Task: estimate the r2SCAN result for the Cu interstitial complexed with Sc at the Hf position in baddeleyite-type hafnia (M_tot = 1 μ_B at q = -1, M_tot = 0 μ_B at q = -2) (remark: one charge is never the lowest (negative U); the host also self-traps holes; such energies were too low in their lab check).
Answer: vertical emission energy if radiative (hole capture at charge -2) 3.13 eV

Task: estimate the HSE06 result for O at the N position complexed with Li at the Ga position in wurtzite gallium(III) nitride (space group P63mc, hexagonal) (charge 0, spin 1/2, about Cs symmetry, nucleus: Ga with 4 N at 1.94 to 1.95 Å, 4.38 Å from the atom with the most spin, mean of 2 alike).
Answer: quadrupole coupling eQVzz/h of ⁶⁹Ga 1.60 MHz, field-gradient asymmetry η 0.73, net spin on the atom (in its Voronoi cell) 0.001 electrons and net d spin on the atom (in its PAW sphere) 0.001 electrons

Q: What does r2SCAN give for Be migration by the interstitial mechanism in IrO2 (space group P42/mnm) (remark: not checked against measurements)?
A: The migration barrier (along [001]) is 1.00 eV, the migration barrier (in all three dimensions) is 2.38 eV and the solution energy at the highest saddle (against bulk Be) is -1.05 eV.

Q: What does transition-state theory on HSE06-D3(BJ)//r2SCAN+rVV10 give for the reaction O-H* + ZrCp(NMe2)3 → O-Zr(C5H5)(NMe2)2* + HNMe2 (first ligand exchange) on chlorinated α-Al2O3(0001) (terminal Cl: 5.1 per nm², bridging OH: 5.1 per nm²) (in-plane supercell area 1.37 nm²) (remark: r2SCAN+rVV10 missed its lab check on barriers; a higher saddle may lie on the way; a lower path may exist; the saddle covers only a later part of the step)?
A: The log10 of the rate constant of crossing the barrier in s⁻¹ (from an intermediate, 100 °C) is -49.4, the log10 of the rate constant of crossing the barrier in s⁻¹ (from an intermediate, 200 °C) is -36.2, the log10 of the rate constant of crossing the barrier in s⁻¹ (from an intermediate, 300 °C) is -27.6 and the log10 of the rate constant of crossing the barrier in s⁻¹ (from an intermediate, 400 °C) is -21.6.

Q: What does r2SCAN+rVV10 + transition-state theory with a kT/h prefactor give for an N(Si)2 dangling-bond defect near the Si(001)/Si3N4 interface (3.0 Å into the amorphous Si3N4 from interface 1, total charge 0, reaction: N-H + H′2 → N-H′ + HH′) (remark: one path at one site in one model; not checked against measurements)?
A: The log10 of the zero-point-corrected forward rate per second (at 125 °C) is -12.2 and the log10 of the zero-point-corrected forward rate per second (at 400 °C) is -1.7.

Task: estimate the PBEsol on HSE06 geometries result for a missing Ge atom complexed with Si at the Ge position in tetragonal germania (charge -2, spin 1, about C1 symmetry, nucleus: Ge with 6 O at 1.85 to 1.91 Å, 1.91 Å from the atom with the most spin) (remark: the isotropic part lacks core polarization).
Answer: isotropic ⁷³Ge hyperfine coupling a 5.53 MHz and axial ⁷³Ge hyperfine coupling b (A∥ = a + 2b) -0.07 MHz

Task: estimate the r2SCAN ΔSCF on r2SCAN+rVV10 geometries result for an O atom (in HO2; bonded to O, and to Si of the surface) of reacted O2 (turned into HO2 (with H from the slab, on Si)) on α-cristobalite SiO2(101) bearing 4.9 Si-H bonds per nm² (surface concentration Γ = 0.61 nm⁻²) (remark: not checked against measurements; other products may be lower; less sure, as electrons probably drifted into a level that the hole pulls down).
Answer: core-level O 1s binding-energy shift (relative to O bonded to 2 H in gaseous H2O) -0.92 eV and final-state (screening) part of the O 1s shift (relative to O bonded to 2 H in gaseous H2O) -2.46 eV

Task: estimate the r2SCAN result for an O atom (bonded to 2 In and 1 Ga; 1.83 Å from the defect) at interstitial H (charge +1; as a hydroxyl; nearest metals Ga at 2.6 Å, In at 2.6 Å, In at 2.8 Å, In at 3.0 Å and In at 3.3 Å) in amorphous InGaZnO_x (In/Ga/Zn molar ratio 4/1/1) (remark: such values missed their lab check; a learned potential made the glass; the structure isn't a minimum in HSE06; includes a lasting rearrangement of the glass; the sign means little, as η is near 1).
Answer: quadrupole coupling C_Q of ¹⁷O -3.74 MHz and field-gradient asymmetry η 0.93

Task: estimate the HSE06 ΔSCF on r2SCAN geometries result for a Zn atom (neighbours O at 1.89, 1.95, 1.96 and 2.06 Å; nearest metal Zn at 2.74 Å) in amorphous oxide of In and Zn in the atomic ratio 1:5 (undefected host, quenched structure no. 3) (remark: not checked against measurements; a learned potential made the glass).
Answer: core-level Zn 2p binding-energy shift (relative to its element's mean in the defect-free film) -0.14 eV

Task: estimate the r2SCAN result for Zr at the Sc position complexed with Al at the Sc position in C-type scandia (lowest-energy configuration for each charge state) (remark: not checked against measurements).
Answer: transition level above valence band (0/-1) 4.33 eV, pressure coefficient of the transition level's height above the valence band (0/-1) 16 meV/GPa and pressure coefficient of the transition level's depth below the conduction band (0/-1) -8 meV/GPa

Task: estimate the r2SCAN+rVV10 result for a Cl atom (bonded to 2 Ga of the surface) of reacted HfCl4 (split into Cl3Hf (on F and Ga) and Cl (on Ga)) on fluorinated β-Ga2O3(010) (terminal F 2.9 nm⁻², bridging F 8.7 nm⁻²) (surface concentration Γ = 0.73 nm⁻²) (remark: the surface is metastable, as it has a lower form; other products may be lower).
Answer: shortest bond length Cl-Ga (to the surface) 2.21 Å, longest bond length Cl-Ga (to the surface) 2.57 Å and height above the adsorbate-free surface's top heavy atom 0.3 Å

Q: What does HSE06 give for the F_O defect in a-In-Zn-O (In/Zn = 1/2) (remark: a learned potential made the glass; not checked against measurements; a lower hop is often missed; one hop doesn't show how mobile it is)?
A: The standard deviation over sites of the lowest single-hop barrier (charge +1, F moves to another place) is 0.70 eV.

Task: estimate the HSE06 result for C at the O position in wurtzite zinc(II) oxide (space group P63mc, hexagonal) (M_tot = 2 μ_B at q = 0, M_tot = 1 μ_B at q = -1) (remark: such barriers missed their lab check, and real ones can be far lower).
Answer: classical capture barrier from the configuration-coordinate curves (electron capture at charge 0) 0.05 eV, Marcus capture barrier (electron capture at charge 0) 0.05 eV and Marcus capture barrier (hole capture at charge -1) 0.75 eV

Task: estimate the rev-vdW-DF2 result for Mo(N(CH3)2)4 adsorbed on Mo(110) precovered with 9.1 CO per nm² (slab cell with a surface area of 1.75 nm²) (remark: this method missed its lab check on clean surfaces; an adsorbed state may be short-lived; it binds differently on the clean surface).
Answer: change in adsorption energy from the clean surface (positive if weaker) 1.16 eV

Q: What does HSE06 (partly with r2SCAN force constants) + T-matrix give for the Cl interstitial in C (carbon) (space group Fd-3m, cubic) (defect charge of +1) (remark: not checked against measurements; from a small supercell, whose images affect the defect strongly)?
A: The lowest resonant phonon-scattering frequency (sharp or broad, from the scattering phase shifts) is 6.6 THz.

Task: estimate the collision-limit rate theory on PBE0-D3(BJ)//ωB97X-D3(BJ) result for the protonolysis reaction GaF3 + CH3CH(CH3)OH → Ga(CH3CH(CH3)O)F2 + HF in the gas phase (remark: the same calculation in ωB97M-V missed its lab check on rates; no saddle was found, and the real rate may be far lower; the pair may be trapped as a complex).
Answer: log10 of an upper bound on the rate constant in cm³ molecule⁻¹ s⁻¹ (100 °C, high-pressure limit) -12.2, log10 of an upper bound on the rate constant in cm³ molecule⁻¹ s⁻¹ (200 °C, high-pressure limit) -11.9, log10 of an upper bound on the rate constant in cm³ molecule⁻¹ s⁻¹ (300 °C, high-pressure limit) -11.7 and log10 of an upper bound on the rate constant in cm³ molecule⁻¹ s⁻¹ (400 °C, high-pressure limit) -11.6

Q: What does RPBE give for a single adatom of Fe at a step of type A (square microfacet) on Ag(111) (remark: the same calculation in r2SCAN+rVV10 missed its lab check on metal adatoms)?
A: The adsorption energy at the step's foot, from the free atom (negative if bound) is -2.340 eV.

Task: estimate the r2SCAN result for Ti substituting for Si at the coincidence interface of tetragonal MoSi2(110) with Si-terminated 3C-SiC(111) (substituting on the most compressed Si site, one solute atom per 0.71 nm², matched at 4:9 surface cells, rotated by 0.1°, SiC strained by -2% and -2.3%) (remark: not checked against measurements; an idealized interface, with no sites tried inside the SiC).
Answer: segregation energy from a substitutional site in bulk MoSi2 (negative if bound) 0.04 eV

Task: estimate the r2SCAN+rVV10 result for an unsupported 6-cation-layer (001) slab cleaved from ferroelectric o-ZrO2 (Pca21) (polar axis [001], 1×2 slab with 2 OH⁻ added to the positively poled face and 2 H⁺ to the negatively poled face, 2 Zr replaced by Ga and 1 O removed per 53 Å² cell, Ga in the outermost cation layer of the negatively poled face) (remark: not checked against measurements; sensitive to the arrangement of H).
Answer: change on doping in the vacuum-level step (polarization's positive face minus polarization's negative face) 0.17 eV

Q: What does RPBE on rescaled r2SCAN geometries give for a freestanding 1.17 nm (110) film of Nb (niobium metal) (space group Im-3m, cubic) (5 atomic layers thick, top surface covered by an ordered hydrogen overlayer at 6.4 atoms nm⁻²)?
A: The density of states at the Fermi level (per atom of the conductor) is 1.28 states/(eV atom).

Task: estimate the r2SCAN result for an O atom (neighbours Ga at 2.01 Å (which has 5 O), In at 2.12 Å (5 O), In at 2.16 Å (5 O), In at 2.32 Å (5 O); 2.4 Å from the defect) at an O vacancy (charge +2; the missing O was bonded to 1 In and 2 Ga; nearest metals Ga at 1.9 Å, Ga at 2.1 Å, In at 2.4 Å, In at 3.4 Å and In at 3.6 Å) in amorphous In-Ga oxide (In:Ga = 1:1) (remark: not checked against measurements; a learned potential made the glass; without the cell's charged background, about 0.2 eV higher per unit of positive charge; with the core hole its sign may differ).
Answer: initial-state O 1s binding-energy shift (relative to its element's mean in the defect-free film) 0.91 eV and initial-state O 1s binding-energy shift (relative to the same atom without the defect) 1.44 eV

Q: What does r2SCAN + T-matrix and Boltzmann transport give for Cd at the C position in 4H-silicon carbide (4H polytype, neutral defect on the hexagonal C site with 2 unpaired electrons, orientational average) (remark: this method missed its lab check; leaves out scattering by the defect's spin or reorientation; rough, as it's largely extrapolated to long waves)?
A: The lattice thermal conductivity at 300 K (1e21 defects/cm³) is 36.4 W/(m K).

Q: What does r2SCAN+rVV10 give for a surface O atom (bonded to Zn and Ga, and to Sn of the adsorbate; 0.5 Å below the adsorbate-free surface's top heavy atom) beside the adsorbed product of the step O-Sn(iPr)(NMe2)2* + H2O → O-Sn(iPr)(NMe2)(OH)* + HNMe2 (earlier: Sn(iPr)(NMe2)3 binds at O-H and loses NMe2 as HNMe2) on a-InGaZnO4 (6.9 OH/nm²) (surface concentration Γ = 0.86 nm⁻²) (remark: one small patch, and a learned potential made the glass; the surface is metastable, as it has a lower form; the product may have lower forms)?
A: The bond length O-Zn is 1.90 Å, the bond length O-Ga is 1.94 Å and the bond length O-Sn (to the adsorbate) is 2.08 Å.

Q: What does r2SCAN+rVV10 give for an unsaturated bond on a Si atom bonded to three O atoms, close to the interface of SiO2 on Si0.5Ge0.5(001) strained to match Si (3.6 Å into the amorphous SiO2 from interface 2, total charge 0, reaction: Si-H + HF → Si-F + H2) (remark: one path at one site in one model; the reactants have a lower arrangement; not checked against measurements)?
A: The energy of the initial state relative to the neutral passivated site alone and HF in the gas is -0.17 eV.

Task: estimate the r2SCAN result for an O atom (neighbours Ga at 1.85 Å (which has 4 O), Ga at 1.90 Å (5 O), In at 2.11 Å (5 O); 2.6 Å from the defect) at an O vacancy (charge +2; the missing O was bonded to 3 Ga; nearest metals Ga at 1.8 Å, Ga at 2.1 Å, Ga at 2.8 Å, In at 3.1 Å and Ga at 3.5 Å) in amorphous oxide of In and Ga in the atomic ratio 1:2 (remark: such values missed their lab check; a learned potential made the glass).
Answer: quadrupole coupling C_Q of ¹⁷O 5.80 MHz and field-gradient asymmetry η 0.15

Task: estimate the result of a mean-field microkinetic model on optB88-vdW//rev-vdW-DF2 (worse than guessing on published processes) for Ti(CH3CH(CH3)O)4/SiH3CH3 thermal ALD of TiSi2 on Si-terminated C49-TiSi2(021) (a < c < b setting) (doses: 10 Pa for 2 s then 100 Pa for 10 s, with 5 s purges) (remark: this model missed its lab check; growth from the precursor alone may be false; the model has no sink for the precursor's carbon, so any that stays limits growth; no growth of TiSi2, with solid C favoured; that may be false, as this functional puts deposition too far uphill).
Answer: net Si growth per cycle (200 °C) 0.00 atoms/nm², net Ti growth per cycle (200 °C) 0.00 atoms/nm², net Si growth per cycle (300 °C) 0.00 atoms/nm² and net Ti growth per cycle (300 °C) 0.00 atoms/nm²

Task: estimate the transition-state theory with Eckart tunneling on ωB97M-V//ωB97X-D3(BJ) result for the gas-phase protolysis TaH2Cp2Cl + HCl → TaHCp2Cl2 + H2 (remark: this method missed its lab check on rates).
Answer: log10 of the rate constant in cm³ molecule⁻¹ s⁻¹ (100 °C, high-pressure limit) -23.1, log10 of the rate constant in cm³ molecule⁻¹ s⁻¹ (200 °C, high-pressure limit) -21.0, log10 of the rate constant in cm³ molecule⁻¹ s⁻¹ (300 °C, high-pressure limit) -19.7 and log10 of the rate constant in cm³ molecule⁻¹ s⁻¹ (400 °C, high-pressure limit) -18.7

Q: What does HSE06 ΔSCF give for a Zn atom (bonded to 4 O at 1.89 to 2.10 Å; 1.3 Å from the defect's centre; 2.1 Å into the amorphous InGa3Zn2O8 from the interface) at a Ga vacancy with added H (charge -2; 1.6 Å into the amorphous InGa3Zn2O8 from the interface) in a stack of amorphous Al2O3 film on amorphous InGa3Zn2O8 (remark: atoms' shifts narrowly missed their lab check; one small model of the interface; includes a wider rearrangement of the stack; atoms move off their sites)?
A: The core-level Zn 2p binding-energy shift (relative to the same atom without the defect) is -1.41 eV.

Task: estimate the r2SCAN molecular dynamics result for the Si primary knock-on atom (PKA) in Si3N4 (silicon nitride) (β-Si3N4, CN = 4 (N), 182 atoms, T = 0 K, recoil along the Miller–Bravais direction [-0.54 0.06 0.49 -1], 34° from the closest bond vector, passing 0.3 Å from the Si atom 3.0 Å along the path).
Answer: greatest kinetic energy of any other atom (after a recoil of 88.7 eV) 19.4 eV, greatest kinetic energy of any other atom (after a recoil of 97.2 eV) 22.3 eV and greatest kinetic energy of any other atom (after a recoil of 106 eV) 25.2 eV

Task: estimate the r2SCAN result for Mg_i in amorphous Ti38B25N37 (starting positions at the largest voids, after relaxation, mean over sites) (remark: a learned potential made the glass).
Answer: Bader charge of Mg (at rest) 1.69 e, Bader volume of Mg (at rest) 5.0 Å³, magnetic moment of Mg (at rest) 0 μB and distance from Mg to its nearest atom (at rest) 2.06 Å

Q: What does optB88-vdW//rev-vdW-DF2 give for IrCl3 adsorbed on Si-terminated IrSi(011) (axes b < a < c) precovered with 7.6 Cl per nm² (1.57 nm² cell) (remark: the same calculation in rev-vdW-DF2 missed its lab check on clean surfaces; the layer rearranges into a higher form than its reference, and a lower one may exist; an adsorbed state may be short-lived; a bond is so stretched that an adsorbate may be little more than its pieces; it may split as it lands)?
A: The change in adsorption energy from the clean surface (positive if weaker) is 2.03 eV.

Q: What does HSE06 + transition-state theory with a kT/h prefactor give for a three-Al-backed N dangling-bond trap near the Al2O3-on-Al0.25Ga0.75N(0001) interface (1.1 Å into the Al0.25Ga0.75N from interface 2, the N face, (000-1), of Al0.25Ga0.75N against Al2O3, total charge 0, reaction: N-H + H′2 → N-H′ + HH′) (remark: one path at one site in one model; not checked against measurements)?
A: The log10 of the zero-point-corrected forward rate per second (at 125 °C) is -11.3, the log10 of the zero-point-corrected forward rate per second (at 400 °C) is -1.2, the log10 of the zero-point-corrected reverse rate per second (at 125 °C) is -11.3 and the log10 of the zero-point-corrected reverse rate per second (at 400 °C) is -1.2.